According to PET-MAD-S 1.6 (machine-learned potential), tetragonal CsNaLiF$_3$ in I4mm (remark: doubtful: the cell and its end members may not have kept one structure) has a mixing energy relative to CsNa$_2$F$_3$ and CsLi$_2$F$_3$ in the Immm structure of 8.053 meV atom⁻¹.